DFT results

Q: What does a mean-field microkinetic model on rev-vdW-DF2 (worse than guessing on published processes) give for three-reactant thermal ALD of iridium on the Ir(111) facet, with an IrCl3 dose, then a HI dose, then a H2 dose (doses: 10 Pa for 2 s then 100 Pa for 10 s then 100 Pa for 10 s, with 5 s purges) (remark: this model missed its lab check; by-products leave only because the model's crowding weakens their binding; unlimited, CVD-like growth from an endless supply of gas; growth may be false, as a reactant would probably just condense)?
A: The net growth per cycle (GPC) of Ir at 300 °C is 26 atoms/nm² and the net growth per cycle (GPC) of Ir at 400 °C is 1700 atoms/nm².